Relaxed structures from a DFT study of these cases:
- N on Si's site with added H near the interface of Si3N4 on Si(001)
- N on Si's site near the interface of Si3N4 on Si(001)

They can include metastable forms and reference structures, such as a clean host or a free molecule. Learned potentials proposed many of the starting structures, and made any amorphous part.

A periodic cell (H19N73Si162, charge +1, net moment 1 μB), relaxed in r2SCAN:
254
Lattice="11.5491 0 0 0 11.5491 0 0.5542 0.4135 28.1478" pbc="T T T"
H 7.188 2.6 0.006
Si 6.566 8.975 0.039
N 6.868 3.573 0.066
N 11.418 5.047 0.104
N 6.572 10.665 0.135
H 0.114 6.018 0.261
N 4.048 3.977 0.477
N 4.167 0.241 0.582
Si 9.723 0.477 0.795
Si 9.927 4.589 0.974
Si 9.719 8.492 0.966
Si 2.491 3.49 1.147
Si 5.642 3.851 1.245
Si 2.557 11.549 1.243
Si 2.818 7.764 1.337
Si 5.657 11.443 1.421
Si 5.213 7.874 1.552
Si 9.959 2.404 2.219
Si 2.133 5.71 2.365
Si 9.765 6.426 2.388
Si 9.633 10.225 2.495
Si 5.99 1.956 2.591
Si 5.881 5.879 2.57
Si 2.164 9.671 2.593
Si 2.276 1.844 2.712
Si 5.721 9.703 2.949
Si 8.032 2.212 3.737
Si 0.185 6.104 3.701
Si 0.205 2.212 3.768
Si 7.892 6.134 3.826
Si 0.097 9.932 3.775
Si 3.944 5.859 3.947
Si 7.829 9.892 3.973
Si 4.147 1.979 4.07
Si 3.839 9.783 4.233
Si 7.927 4.135 5.129
Si 0.18 4.165 5.113
Si 0.16 0.302 5.169
Si 7.88 0.315 5.236
Si 0.166 7.969 5.152
Si 4.047 3.982 5.316
Si 7.902 7.978 5.337
Si 3.903 7.796 5.423
Si 4.014 0.16 5.507
Si 9.827 4.142 6.518
Si 9.811 0.272 6.575
Si 2.063 4.115 6.562
Si 6.021 4.066 6.574
Si 5.933 7.884 6.635
Si 6.011 0.204 6.709
Si 2.007 0.301 6.655
Si 1.924 7.985 6.726
Si 9.899 7.993 6.668
Si 9.804 2.228 7.899
Si 2.035 2.23 7.968
Si 5.972 2.172 7.987
Si 2.042 5.996 7.984
Si 5.967 5.96 7.979
Si 9.83 6.011 7.968
Si 5.965 9.778 8.017
Si 10.099 9.987 8.038
Si 1.738 9.991 8.06
N 11.687 10.383 8.861
Si 11.678 2.147 9.314
Si 3.997 2.167 9.289
Si 7.91 2.164 9.312
Si 4.003 5.972 9.297
Si 7.894 5.964 9.325
Si 3.879 9.793 9.311
Si 8.002 9.765 9.345
Si 11.715 5.865 9.369
H 0.212 8.849 10.255
Si 11.693 11.551 10.258
Si 4.008 0.186 10.585
Si 7.88 0.189 10.598
Si 3.992 4.069 10.68
Si 7.881 4.066 10.716
Si 7.902 7.829 10.749
Si 3.987 7.851 10.711
Si 11.716 3.995 10.757
Si 11.749 7.559 10.969
Si 9.867 11.548 11.822
Si 2.015 11.621 11.808
Si 5.939 0.206 11.912
Si 5.912 4.071 12.039
Si 2.111 4.016 12.102
Si 9.795 4.01 12.097
Si 5.92 7.827 12.081
Si 2.169 7.704 12.225
Si 9.767 7.666 12.193
Si 9.848 1.944 13.181
Si 2.103 1.984 13.267
Si 5.881 2.101 13.298
Si 9.805 9.704 13.323
Si 2.059 9.797 13.301
Si 5.972 9.853 13.269
Si 9.78 5.817 13.649
Si 5.882 5.896 13.552
Si 2.17 5.823 13.665
Si 7.88 1.947 14.475
Si 11.727 1.97 14.569
Si 4.032 9.993 14.557
Si 3.995 2.128 14.742
Si 7.868 9.706 14.657
Si 11.705 9.737 14.703
Si 7.79 5.784 14.943
Si 11.765 5.87 15.01
Si 4.048 5.867 15.144
Si 7.854 11.678 15.909
Si 4.115 8.186 15.959
Si 11.637 11.685 16.008
Si 4.013 0.244 16.115
Si 7.876 3.665 16.05
Si 11.722 3.734 16.086
Si 7.777 7.83 16.132
Si 11.836 7.941 16.243
Si 3.998 3.743 16.552
H 9.61 9.759 17.117
Si 9.683 0.642 17.279
Si 9.803 3.11 17.276
Si 9.738 8.272 17.309
Si 5.908 8.497 17.45
Si 2.359 8.654 17.393
Si 6.032 11.665 17.385
Si 1.989 11.759 17.398
Si 6.183 3.159 17.63
Si 1.813 3.275 17.728
N 6.075 10.096 18.167
N 2.105 10.221 18.254
N 6.292 1.505 18.455
N 1.625 1.61 18.476
N 2.772 7.413 18.545
N 5.66 7.344 18.724
H 6.378 6.624 18.773
N 9.815 3.966 18.858
N 6.66 4.297 18.916
N 1.346 4.499 18.928
H 11.589 7.16 18.902
H 6.789 10.058 18.906
N 4.026 5.077 19.421
Si 4.184 6.811 19.4
N 11.131 9.873 19.443
Si 9.927 11.138 19.404
Si 1.359 7.313 19.544
Si 9.819 8.699 19.614
Si 8.236 4.044 19.657
Si 11.339 4.227 19.749
Si 1.245 10.129 19.796
Si 0.785 1.347 20.052
N 8.744 10.064 20.119
N 10.67 0.856 20.223
Si 6.428 1.662 20.217
Si 5.38 4.277 20.167
Si 2.481 4.87 20.257
H 10.05 1.637 20.407
N 7.834 2.602 20.609
N 1.639 8.712 20.551
N 5.113 2.683 20.683
N 0.515 2.908 20.656
N 1.757 6.31 20.816
N 1.596 11.517 20.808
H 4.01 10.231 20.879
N 9.299 7.75 20.986
N 8.403 5.035 21.067
H 6.122 8.633 21.073
N 4.168 7.156 21.175
N 10.96 5.054 21.255
N 6.003 0.55 21.511
Si 2.59 7.707 21.531
N 5.795 5.083 21.643
H 6.533 5.773 21.578
Si 8.352 9.207 21.602
Si 9.603 6.138 21.672
N 6.627 9.207 21.747
N 3.107 4.358 21.807
N 3.997 10.385 21.889
Si 11.259 3.479 22.04
Si 8.306 3.58 21.986
Si 4.893 1.788 22.151
Si 4.303 5.687 22.201
Si 2.662 11.465 22.23
Si 5.708 10.563 22.298
N 3.178 1.567 22.362
N 9.793 2.771 22.379
H 11.605 8.768 22.489
Si 2.514 3.099 22.836
H 11.039 11.568 22.804
N 11.318 7.972 23.048
N 2.425 8.074 23.116
N 0.829 3.042 23.219
N 8.975 9.54 23.23
N 9.3 6.412 23.41
N 7.999 3.81 23.7
N 5.449 2.037 23.811
Si 9.827 8.083 23.827
N 2.107 10.838 23.809
N 10.903 11.528 23.814
N 8.23 0.945 23.855
Si 9.112 2.416 23.902
N 4.234 5.94 23.906
Si 1.114 7.428 23.932
N 6.059 10.825 24.007
N 1.368 5.785 24.084
H 4.449 7.929 24.247
Si 9.239 11.084 24.175
Si 2.677 9.246 24.317
Si 6.596 0.885 24.439
N 3.09 3.527 24.375
H 0.604 5.27 24.511
Si 8.396 5.329 24.471
Si 2.837 5.203 24.738
N 4.309 8.827 24.702
Si 11.989 2.75 24.844
Si 0.812 11.546 24.775
N 7.052 6.311 24.883
Si 5.506 5.646 25.014
N 10.28 2.518 25.077
Si 4.479 2.801 25.067
N 1.412 8.432 25.328
Si 5.563 9.778 25.293
N 1.301 1.494 25.539
N 10.105 8.402 25.555
N 5.25 4.145 25.794
N 11.947 4.091 25.911
N 8.825 10.849 25.858
N 9.11 4.892 26.013
N 6.587 1.016 26.187
N 11.907 10.719 26.15
N 3.937 1.74 26.318
Si 10.305 3.733 26.252
N 6.99 8.855 26.287
Si 11.673 9.041 26.261
Si 6.775 7.09 26.439
Si 8.83 9.236 26.352
N 2.822 5.346 26.481
N 4.763 10.586 26.537
N 5.2 6.532 26.563
Si 2.317 1.733 26.94
Si 8.014 0.405 27.027
Si 5.049 0.644 27.003
H 4.035 10.053 26.994
Si 4.452 5.077 27.067
Si 1.424 4.591 27.158
H 10.253 3.285 27.644
Si 8.589 5.111 27.68
N 7.792 6.607 27.693
Si 12.012 11.085 27.825
N 9.046 1.346 27.902
N 2.072 3.201 27.944
N 11.612 9.258 28.034
N 2.045 11.904 28.006
H 8.384 7.339 28.075
H 2.984 8.358 28.056
N 8.849 9.023 28.067

A periodic cell (H19N73Si162, charge -2), relaxed in r2SCAN:
254
Lattice="11.5491 0 0 0 11.5491 0 0.5542 0.4135 28.1478" pbc="T T T"
N 6.856 3.523 0.015
N 11.387 5.027 0.077
Si 6.562 8.953 0.06
N 6.552 10.642 0.117
H 0.129 5.967 0.316
N 4.04 3.922 0.453
N 4.157 0.226 0.568
Si 9.707 0.457 0.811
Si 9.911 4.553 0.976
Si 9.713 8.465 0.979
Si 2.483 3.462 1.147
Si 5.64 3.792 1.21
Si 2.548 11.523 1.244
Si 2.814 7.735 1.333
Si 5.644 11.423 1.417
Si 5.209 7.835 1.555
Si 9.955 2.375 2.227
Si 2.128 5.664 2.336
Si 9.755 6.383 2.369
Si 5.883 5.794 2.492
Si 9.626 10.206 2.488
Si 5.984 1.924 2.594
Si 2.161 9.647 2.587
Si 2.266 1.814 2.709
Si 5.713 9.691 2.933
Si 8.024 2.164 3.748
Si 0.181 6.054 3.676
Si 0.197 2.169 3.783
Si 7.854 6.039 3.763
Si 0.096 9.895 3.778
Si 3.974 5.762 3.877
Si 7.817 9.859 3.962
Si 4.136 1.924 4.08
Si 3.84 9.736 4.233
Si 0.18 4.127 5.117
Si 7.932 4.086 5.14
Si 0.159 7.906 5.114
Si 0.154 0.263 5.186
Si 7.817 7.875 5.218
Si 7.885 0.271 5.258
Si 4.037 3.934 5.317
Si 3.957 7.688 5.308
Si 3.986 0.116 5.529
Si 9.836 4.079 6.546
Si 9.775 7.849 6.483
Si 9.815 0.206 6.612
Si 6.014 4.035 6.579
Si 2.053 4.065 6.588
Si 2.022 7.867 6.568
Si 5.92 7.854 6.61
Si 1.98 0.241 6.704
Si 5.999 0.171 6.718
Si 10.072 9.732 7.834
Si 9.848 2.17 7.941
Si 9.811 5.995 7.933
Si 1.723 9.77 7.89
Si 5.975 2.146 8
Si 2.009 2.189 8.007
Si 5.963 5.945 7.972
Si 2.047 5.988 7.955
Si 5.952 9.747 8.034
N 11.668 9.432 8.216
Si 3.993 2.149 9.303
Si 7.926 2.141 9.32
Si 3.996 5.974 9.295
Si 7.891 5.961 9.319
Si 11.709 6.045 9.344
Si 8.029 9.736 9.3
Si 3.83 9.779 9.281
Si 11.694 2.171 9.43
H 11.754 9.209 10.489
Si 0.214 11.627 10.471
Si 3.985 0.17 10.604
Si 7.936 0.163 10.602
Si 3.991 4.076 10.681
Si 7.888 4.068 10.713
Si 11.715 4.141 10.72
Si 7.897 7.837 10.745
Si 3.988 7.867 10.71
Si 11.74 7.778 10.928
Si 2.037 0.226 11.919
Si 5.96 0.22 11.886
Si 9.899 11.674 11.899
Si 5.915 4.087 12.038
Si 2.102 4.082 12.103
Si 9.808 4.07 12.095
Si 5.919 7.847 12.083
Si 9.771 7.741 12.189
Si 2.156 7.787 12.217
Si 9.817 2.031 13.239
Si 2.157 2.088 13.344
Si 5.89 2.119 13.299
Si 9.806 9.778 13.334
Si 2.075 9.877 13.316
Si 5.978 9.884 13.269
Si 5.885 5.921 13.552
Si 9.781 5.882 13.64
Si 2.169 5.896 13.653
Si 7.866 2.027 14.512
Si 11.733 2.023 14.579
Si 4.045 10.037 14.564
Si 7.873 9.756 14.661
Si 11.713 9.779 14.705
Si 4.034 2.207 14.785
Si 7.794 5.834 14.945
Si 11.766 5.913 15.007
Si 4.05 5.916 15.141
Si 7.847 11.729 15.917
Si 4.125 8.232 15.97
Si 11.648 11.726 16.015
Si 4.019 0.293 16.125
Si 7.859 3.731 16.084
Si 11.721 3.778 16.102
Si 7.768 7.878 16.139
Si 11.842 7.98 16.246
Si 4.017 3.8 16.579
H 9.611 9.79 17.155
Si 9.685 0.677 17.279
Si 9.798 3.149 17.281
Si 9.74 8.299 17.303
Si 2.361 8.681 17.394
Si 6.03 11.705 17.386
Si 1.996 11.789 17.396
Si 5.91 8.54 17.464
Si 6.175 3.216 17.648
Si 1.819 3.307 17.729
N 6.075 10.14 18.192
N 2.117 10.249 18.267
N 6.286 1.548 18.466
N 1.635 1.639 18.491
N 2.78 7.441 18.56
H 6.384 6.665 18.791
N 5.668 7.387 18.753
N 9.815 3.997 18.878
N 1.35 4.527 18.945
H 11.588 7.182 18.913
H 6.825 10.104 18.893
N 6.661 4.339 18.953
N 4.032 5.109 19.448
Si 4.19 6.842 19.411
N 11.135 9.889 19.45
Si 9.931 11.156 19.393
Si 1.362 7.337 19.544
Si 9.826 8.71 19.608
Si 8.238 4.067 19.669
Si 11.342 4.248 19.756
Si 1.249 10.15 19.791
Si 0.787 1.366 20.047
N 8.752 10.075 20.123
N 10.674 0.865 20.233
Si 6.425 1.686 20.213
Si 5.384 4.307 20.19
Si 2.481 4.899 20.263
H 10.054 1.652 20.389
N 7.835 2.618 20.616
N 1.636 8.736 20.56
N 5.118 2.71 20.705
N 0.509 2.923 20.657
N 1.753 6.336 20.824
N 1.594 11.535 20.814
H 4.009 10.254 20.871
N 9.304 7.759 20.989
H 6.146 8.683 21.015
N 8.402 5.047 21.089
N 4.165 7.178 21.193
N 10.962 5.067 21.271
N 6 0.562 21.505
Si 2.586 7.728 21.535
H 6.525 5.798 21.612
Si 8.36 9.216 21.596
N 5.791 5.104 21.674
Si 9.604 6.149 21.682
N 6.631 9.218 21.735
N 3.097 4.376 21.814
N 3.996 10.396 21.883
Si 11.257 3.486 22.041
Si 8.308 3.586 21.991
Si 4.895 1.796 22.154
Si 4.292 5.706 22.213
Si 2.659 11.473 22.229
Si 5.71 10.572 22.289
N 3.18 1.575 22.362
N 9.793 2.776 22.381
H 11.599 8.757 22.482
Si 2.512 3.107 22.832
H 11.031 11.564 22.799
N 11.313 7.971 23.054
N 2.417 8.079 23.122
N 0.828 3.038 23.214
N 8.971 9.536 23.23
N 9.295 6.413 23.419
N 7.996 3.802 23.704
N 5.448 2.031 23.813
Si 9.822 8.082 23.833
N 2.106 10.837 23.808
N 10.899 11.517 23.809
N 8.229 0.94 23.853
Si 9.112 2.41 23.9
N 4.221 5.946 23.918
Si 1.109 7.431 23.939
N 6.059 10.819 24
N 1.36 5.787 24.093
H 4.443 7.921 24.238
Si 9.234 11.076 24.178
Si 2.675 9.247 24.323
Si 6.594 0.878 24.442
N 3.087 3.526 24.372
H 0.6 5.274 24.532
Si 8.394 5.32 24.477
Si 2.828 5.2 24.746
N 4.31 8.82 24.691
Si 11.991 2.741 24.838
Si 0.805 11.537 24.776
N 7.045 6.295 24.88
Si 5.498 5.637 25.017
N 10.284 2.505 25.068
Si 4.471 2.791 25.067
N 1.409 8.434 25.332
Si 5.567 9.765 25.287
N 1.301 1.483 25.529
N 10.1 8.395 25.555
N 5.242 4.135 25.786
N 11.95 4.081 25.898
N 8.81 10.832 25.851
N 9.115 4.874 26.005
N 11.892 10.714 26.149
N 6.582 1.008 26.183
Si 10.309 3.715 26.25
N 3.929 1.725 26.307
N 6.984 8.836 26.271
Si 11.666 9.037 26.271
Si 6.771 7.075 26.441
Si 8.817 9.221 26.357
N 2.815 5.335 26.484
N 4.75 10.579 26.513
N 5.196 6.515 26.565
Si 2.311 1.713 26.942
Si 5.042 0.631 27.002
H 4.059 10.029 27.008
Si 8.006 11.936 27.032
Si 4.444 5.058 27.07
Si 1.417 4.572 27.161
H 10.269 3.241 27.628
Si 8.584 5.075 27.678
N 7.801 6.579 27.674
Si 11.997 11.079 27.833
N 9.043 1.326 27.89
N 2.061 3.177 27.93
H 2.997 8.34 28.046
N 11.599 9.248 28.031
N 2.042 11.88 27.992
H 7.754 2.97 28.114
H 8.38 7.306 28.082
N 8.84 9.002 28.063

A periodic cell (H19N73Si162, charge -2), relaxed in r2SCAN:
254
Lattice="11.5491 0 0 0 11.5491 0 0.5542 0.4135 28.1478" pbc="T T T"
H 7.208 2.597 -0.002
N 6.876 3.568 0.042
N 11.408 5.052 0.083
Si 6.575 8.969 0.061
N 6.568 10.658 0.123
H 0.157 5.993 0.312
N 4.065 3.972 0.466
N 4.176 0.24 0.574
Si 9.722 0.481 0.806
Si 9.93 4.593 0.986
Si 9.727 8.486 0.983
Si 2.505 3.498 1.149
Si 5.662 3.845 1.239
Si 2.565 11.548 1.247
Si 2.837 7.761 1.337
Si 5.665 11.442 1.425
Si 5.228 7.862 1.564
Si 9.973 2.409 2.217
Si 2.148 5.703 2.356
Si 9.78 6.422 2.396
Si 9.646 10.231 2.488
Si 6.013 1.956 2.587
Si 5.905 5.864 2.573
Si 2.182 9.673 2.586
Si 2.292 1.85 2.7
Si 5.741 9.703 2.95
Si 0.209 6.104 3.709
Si 0.225 2.227 3.757
Si 8.049 2.205 3.756
Si 7.909 6.13 3.849
Si 0.12 9.937 3.774
Si 3.96 5.846 3.937
Si 7.851 9.884 3.981
Si 4.167 1.987 4.057
Si 3.857 9.772 4.234
Si 7.942 4.128 5.149
Si 0.19 4.164 5.121
Si 0.205 7.974 5.147
Si 0.202 0.315 5.152
Si 7.917 0.297 5.256
Si 4.051 3.979 5.318
Si 3.92 7.776 5.407
Si 7.939 7.981 5.357
Si 4.043 0.173 5.479
Si 9.839 4.144 6.545
Si 2.049 0.295 6.635
Si 9.876 0.272 6.566
Si 2.068 4.111 6.578
Si 6.022 4.058 6.583
Si 5.943 7.864 6.626
Si 6.022 0.191 6.709
Si 1.967 7.98 6.729
Si 9.956 7.986 6.661
Si 9.821 2.212 7.912
Si 2.041 2.215 7.968
Si 5.975 2.158 7.99
Si 2.023 5.995 7.994
Si 5.961 5.952 7.987
Si 9.849 6.022 7.99
Si 5.835 9.756 8.004
Si 10.378 9.991 7.964
Si 1.851 9.996 8.065
N 0.307 10.403 8.86
H 9.209 9.845 8.952
Si 7.912 2.135 9.316
Si 11.693 2.126 9.337
Si 3.996 2.158 9.299
Si 3.99 5.972 9.303
Si 7.887 5.951 9.331
Si 3.87 9.78 9.316
Si 11.716 5.951 9.425
Si 7.415 9.703 9.651
Si 11.747 11.515 10.275
Si 4.021 0.175 10.595
Si 7.834 0.184 10.641
Si 7.865 4.046 10.72
Si 11.71 4.026 10.735
Si 3.986 4.068 10.686
Si 3.962 7.848 10.724
Si 7.812 7.755 10.828
Si 11.708 7.865 10.76
Si 9.869 11.516 11.79
Si 2.034 11.635 11.829
Si 5.924 0.212 11.957
Si 2.093 4.034 12.098
Si 9.79 4.012 12.084
Si 5.898 4.065 12.056
Si 2.05 7.738 12.127
Si 9.812 7.687 12.103
Si 5.86 7.779 12.132
Si 9.827 1.931 13.153
Si 2.093 2.004 13.274
Si 5.84 2.109 13.336
Si 9.784 9.684 13.305
Si 2.06 9.789 13.29
Si 5.957 9.836 13.275
Si 2.134 5.873 13.622
Si 5.828 5.866 13.603
Si 9.757 5.852 13.602
Si 7.867 1.943 14.468
Si 11.701 1.966 14.555
Si 4.02 9.983 14.562
Si 7.858 9.696 14.655
Si 11.692 9.736 14.679
Si 3.965 2.145 14.773
Si 7.778 5.775 14.934
Si 11.734 5.874 14.977
Si 3.991 5.849 15.154
Si 7.84 11.671 15.907
Si 7.864 3.661 16.048
Si 4.096 8.171 15.961
Si 11.632 11.676 15.998
Si 3.995 0.241 16.119
Si 11.704 3.737 16.073
Si 7.759 7.818 16.131
Si 11.822 7.939 16.228
Si 3.958 3.747 16.574
H 9.591 9.753 17.152
Si 9.676 0.636 17.269
Si 9.791 3.102 17.269
Si 9.725 8.262 17.297
Si 5.893 8.491 17.441
Si 2.34 8.646 17.385
Si 6.018 11.658 17.375
Si 1.975 11.751 17.39
Si 6.161 3.154 17.62
Si 1.797 3.267 17.72
N 6.056 10.09 18.173
N 2.096 10.214 18.263
N 6.281 1.496 18.462
N 1.604 1.6 18.485
N 2.761 7.414 18.559
N 5.656 7.346 18.739
H 6.358 6.609 18.755
N 9.805 3.959 18.865
N 6.651 4.292 18.921
N 1.333 4.495 18.936
H 11.574 7.161 18.917
H 6.803 10.052 18.878
N 4.017 5.08 19.433
Si 4.176 6.813 19.399
Si 9.919 11.132 19.391
Si 1.348 7.313 19.548
N 11.122 9.866 19.454
Si 9.814 8.688 19.601
Si 8.227 4.037 19.654
Si 11.328 4.218 19.746
Si 1.238 10.123 19.792
Si 0.769 1.338 20.046
N 8.736 10.053 20.114
N 10.656 0.838 20.241
Si 6.419 1.657 20.207
Si 5.374 4.275 20.163
Si 2.469 4.871 20.253
H 10.038 1.625 20.403
N 7.824 2.597 20.614
N 1.625 8.711 20.565
N 5.107 2.682 20.689
N 0.499 2.897 20.656
N 1.747 6.309 20.823
N 1.586 11.511 20.814
H 4.006 10.225 20.878
N 9.298 7.745 20.989
H 6.135 8.658 21.038
N 8.395 5.029 21.07
N 4.159 7.155 21.181
N 10.953 5.048 21.259
N 5.998 0.547 21.511
Si 2.581 7.703 21.533
N 5.787 5.078 21.645
H 6.523 5.77 21.578
Si 8.355 9.203 21.594
Si 9.596 6.132 21.67
N 6.626 9.203 21.746
N 3.096 4.356 21.807
N 3.994 10.383 21.887
Si 11.254 3.473 22.038
Si 8.3 3.574 21.984
Si 4.891 1.784 22.15
Si 4.295 5.684 22.196
Si 2.655 11.46 22.225
Si 5.707 10.561 22.294
N 3.176 1.562 22.365
N 9.788 2.768 22.38
H 11.606 8.748 22.47
Si 2.511 3.096 22.834
H 11.039 11.564 22.802
N 11.32 7.971 23.055
N 2.424 8.071 23.121
N 0.826 3.039 23.217
N 8.975 9.536 23.226
N 9.3 6.408 23.41
N 7.997 3.805 23.702
N 5.45 2.032 23.809
Si 9.827 8.081 23.826
N 2.107 10.834 23.81
N 10.905 11.522 23.812
N 8.232 0.941 23.853
Si 9.112 2.413 23.902
N 4.231 5.937 23.902
Si 1.114 7.429 23.939
N 6.06 10.82 24.003
N 1.367 5.785 24.09
H 4.451 7.927 24.238
Si 9.239 11.078 24.175
Si 2.679 9.244 24.319
Si 6.597 0.88 24.439
N 3.091 3.524 24.371
H 0.607 5.269 24.523
Si 8.399 5.324 24.472
Si 2.838 5.2 24.739
N 4.313 8.823 24.696
Si 11.992 2.746 24.843
Si 0.813 11.542 24.778
N 7.053 6.304 24.875
Si 5.506 5.643 25.009
N 10.284 2.515 25.072
Si 4.479 2.797 25.066
N 1.415 8.432 25.332
Si 5.57 9.772 25.293
N 1.307 1.491 25.533
N 10.106 8.401 25.553
N 5.251 4.143 25.786
N 11.953 4.086 25.907
N 8.822 10.841 25.852
N 9.12 4.889 26.005
N 6.59 1.013 26.182
N 11.907 10.719 26.152
N 3.941 1.734 26.312
Si 10.31 3.727 26.253
N 6.992 8.849 26.274
Si 11.675 9.042 26.27
Si 6.778 7.088 26.432
Si 8.828 9.23 26.356
N 2.827 5.346 26.477
N 4.758 10.586 26.523
N 5.202 6.53 26.552
Si 2.323 1.729 26.944
Si 8.017 0.4 27.03
Si 5.053 0.64 27.006
H 4.059 10.042 27.011
Si 4.457 5.075 27.067
Si 1.428 4.588 27.16
H 10.261 3.271 27.637
Si 8.603 5.108 27.681
N 7.805 6.603 27.672
Si 12.012 11.09 27.834
N 9.054 1.342 27.887
N 2.084 3.201 27.933
N 11.612 9.258 28.033
N 2.055 11.899 27.998
H 8.381 7.336 28.075
H 3.016 8.361 28.051
N 8.854 9.017 28.065
